crystal & symmetry & case & theory & remark & result \\
\hline
Hf15SiO32 & P1 & (10-1) facet & r2SCAN+rVV10 & - & E_surf 1.62 J/m2 \\
CoNi2Sn4 & C2/m & - & the RPA on the bulk modulus (on r2SCAN's orbitals) & - & B_RPA 121.5 GPa \\
Y2FeRh3 & P6_3/mmc & - & r²SCAN & - & max. atomic moment 3.21 μB; net magnetization 0.00 T; absolute value of the spin polarization at EF 0.00 %; E(lowest non-FM order) − E(FM) -35.3 meV per magnetic atom \\
Bi3V16O32 & P1 & - & r2SCAN+U & - & ΔHf -2.35 eV atom⁻¹ \\
Li3SbO4 (lithium orthoantimonate) & P2/c & - & diffusion Monte Carlo on cohesion (with LDA's fixed nodes) & - & diffusion Monte Carlo cohesive energy 4.41 eV atom⁻¹ \\
pyrite-type silicon diphosphide & - & - & r²SCAN & - & ΔHf -0.14 eV atom⁻¹ \\
Heusler Pd2TiAl & Fm-3m & - & r²SCAN & - & volume 15.0 Å3/atom \\
Ge4SeS3 & P-1 & - & r²SCAN & - & total magnetic moment per atom 0.00 μB per atom \\
Ag2CdSnTe4 & I-4 & - & HSE06 & - & theoretical direct band gap 0.77 eV \\
Ba2O(OH)2 & C2/m & - & r²SCAN & - & volume 15.3 Å3/atom \\
Ti2Co3Sn2 & R3m & (01-18) surface & r²SCAN & - & E_surf 1.84 J/m2 \\
ZrW3N4 & Pm-3m & - & r²SCAN & - & modulus of elasticity in shear 51 GPa; tensile modulus 145 GPa \\
Bi3InS6 & P2_1/m & - & HSE06 & - & theoretical bandgap energy 1.78 eV \\
sillenite Bi12GeO20 & - & - & derived from DFT (r2SCAN) & - & band gap of the r2SCAN starting point for G0W0 2.94 eV \\
GdBi3Fe4O12 & Pm & (010) surface & r2SCAN+U & - & E_surf 0.77 J/m2 \\
BaGa2GeSe6 (BGGSe) & P1 & - & HSE06 & - & ΔHf -0.96 eV atom⁻¹ \\
RbZnCl3 & Cmc2_1 & - & r2SCAN+rVV10 & - & ΔHf -1.81 eV atom⁻¹ \\
GdY3V4O16 & C222 & - & a test of r2SCAN's magnetic order (no splitting calculated) & not an altermagnet & average altermagnetic spin splitting (HSE06) 0.000 eV \\
Sr5Mn5O13 & P4/m & - & r²SCAN & - & max. atomic moment 3.09 μB; net magnetization 0.00 T; E(lowest non-FM order) − E(FM) -36 meV per magnetic atom \\
Y6Ni2Rh & Immm & - & r²SCAN & - & total magnetic moment per atom 0.00 μB per atom \\
CsTa(PO4)2 & P-3m1 & - & r²SCAN & - & volume 17.3 Å3/atom \\
ZnBe2Te3 & Cc & - & HSE06 & - & theoretical direct band gap 3.11 eV; D_calc 5.29 g/cc; decomposition energy (negative if stable) 14 meV/atom \\
Pr2Ni3Ge5 & Ibam & (101) facet, no spin & r²SCAN & - & work function Φ 3.90 eV \\
CuV2O6 (copper metavanadate) & P-1 & - & HSE06 & - & theoretical bandgap energy 3.50 eV \\